First-principles data

Q: What does GW (G0W0@r2SCAN) give for AgZnInSe3 in Cm?
A: The computed smallest direct band-gap energy Eg,dir is 1.18 eV, the computed band gap including spin-orbit coupling is 1.16 eV and the computed min. direct gap (incl. SOC) is 1.16 eV.

Q: What does r2SCAN+rVV10 give for monoclinic Rb₂LiNpCl₆ in C2/m, #12?
A: The computed smallest direct band-gap energy Eg,dir is 1.85 eV.

Task: estimate the G0W0@r2SCAN result for orthorhombic CsVO₃ (cesium metavanadate) in Pbcm, #57 (on the r2SCAN structure).
Answer: computed smallest direct band-gap energy Eg,dir 5.48 eV

Task: estimate the G0W0@r2SCAN, plus r2SCAN's shift by spin-orbit coupling result for hashemite (barium chromate) (on the r2SCAN structure).
Answer: computed smallest direct band-gap energy Eg,dir 5.10 eV
When it is measured, the band gap is 2.63 eV.

Q: What does G0W0@r2SCAN, plus r2SCAN's shift by spin-orbit coupling give for hexagonal La₃CuGeSe₇ in P6₃, #173 (on the r2SCAN+rVV10 structure)?
A: The computed smallest direct band-gap energy Eg,dir is 2.36 eV.
Experiment gives La3CuGeSe7 (P63) a band gap of 2.0 eV (hexagonal, approximate value).

Task: estimate the G0W0@r2SCAN result for tetragonal CsAuBr3 perovskite in I4/mmm (on the r2SCAN+rVV10 structure).
Answer: computed smallest direct band-gap energy Eg,dir 0.95 eV
As measured, CsAuBr3 (I4/mmm) has an optical gap of 1.6 eV (distorted perovskite, optical reflectivity).

Q: What does HSE06 give for orthorhombic Sr₂CeInS₅ in Cmc2₁, #36?
A: The computed smallest direct band-gap energy Eg,dir is 2.55 eV.

Task: estimate the G0W0@r2SCAN result for beta-silver iodide in P6₃mc, #186 (on the r2SCAN+rVV10 structure).
Answer: computed smallest direct band-gap energy Eg,dir 3.14 eV
Measurements on it find a band gap of 2.8 eV (wurtzite, 300 K).

Q: What does HSE06 give for rhombohedral LuNb₆Cl₁₈ in R3̄, #148?
A: The computed smallest direct band-gap energy Eg,dir is 0.73 eV.

Task: estimate the HSE06 result for V3TeBr4Cl3 in P1.
Answer: computed smallest direct band-gap energy Eg,dir 1.98 eV and computed band gap including spin-orbit coupling 1.90 eV

Q: What does HSE06 give for monoclinic K₂RuOs₃O₁₂ in C2, #5?
A: The computed smallest direct band-gap energy Eg,dir is 0.32 eV.

Q: What does GW (G0W0@r2SCAN) give for monoclinic Cu₂CdGeTeS₃ in Cm, #8?
A: The computed smallest direct band-gap energy Eg,dir is 1.16 eV, the computed band gap including spin-orbit coupling is 1.14 eV and the computed min. direct gap (incl. SOC) is 1.14 eV.

Task: estimate the GW (G0W0@r2SCAN) result for tetragonal NaBa₄CuO₄(CO₃)₂ in I4̄2m, #121.
Answer: computed smallest direct band-gap energy Eg,dir 3.89 eV, Z(VBM) 0.73, quasiparticle weight at the conduction band minimum 0.74, computed band gap including spin-orbit coupling 3.13 eV and computed min. direct gap (incl. SOC) 3.87 eV

Task: estimate the GW (G0W0@r2SCAN) result for TaVO4 in I41md.
Answer: computed smallest direct band-gap energy Eg,dir 1.24 eV and computed band gap including spin-orbit coupling 1.15 eV

Q: What does r2SCAN give for orthorhombic LiTa₆O₁₅ in Pmc2₁, #26?
A: The computed smallest direct band-gap energy Eg,dir is 1.49 eV.

Q: What does GW (G0W0@r2SCAN) give for tetragonal AgCuIn₂S₄ in I4̄, #82?
A: The computed smallest direct band-gap energy Eg,dir is 1.15 eV, the computed band gap including spin-orbit coupling is 1.14 eV and the computed min. direct gap (incl. SOC) is 1.14 eV.